compound  system  method  remark  result
atomic O adsorbed on θ-TaN(0001), with a full layer of NH in the places of the next N  adsorbate density 1.12 nm^-2  rev-vdW-DF2  an idealized termination; a bond of the surface opens  shortest O_ads–Ta_surf bond distance 1.74 Å
Ia-3 In2O3 with 9.5×10²⁰ Al atoms/cm³ occupying 3.12% of the In positions  charge-neutral periodic doping, site bonded to 6 oxygen atoms, cell fixed to the undoped r2SCAN lattice, dopant site symmetry -3, no spin-orbit interaction  HSE06 on r2SCAN geometries  not checked against measurements; another form is close in energy, and other methods may prefer it  zone-folding-corrected conduction-band group velocity relative to the undoped band's, at the Fermi level that one electron per dopant would give 0.99; unfolded conduction band (CB) weight at the Fermi level for an electron density equal to the dopant density 99 %; site-projected CB weight on Al (at the filling level for 1 electron/dopant) 0.5 %; percentage contribution of the replaced atom to the undoped conduction band, at the level it would fill to if each dopant gave one electron 1.7 %